Calculated properties

| Compound | Symmetry | Functional | Remark | E_form [eV/atom] |
|---|---|---|---|---|
| ordered Mg₀.₅Zn₀.₅O | #166 | AM05 | - | -2.0 |
| GaAlO₃ | #146 | MACE-MPA-0+D3(BJ) (machine-learned potential) | - | -2.7 |
| Zn5SeTe4 | R3m | MACE-MPA-0 (machine-learned potential) | - | -0.5 |
| SnZnO₂ | #99 | PBE+D3(BJ) | - | -1.1 |
| Ba₂SrPBi | #123 | r2SCAN meta-GGA | doubtful: it includes the strain energy of another functional's geometry | -1.1 |
| InBNAs | #156 | DFT (PBEsol) | - | -0.1 |
| SnMo3Te8 | Pmm2 | optB86b-vdW | doubtful: it includes the strain energy of another functional's geometry | -0.1 |
| Co₃PtNi₃ | #160 | DFT (PBEsol) | - | 0.0 |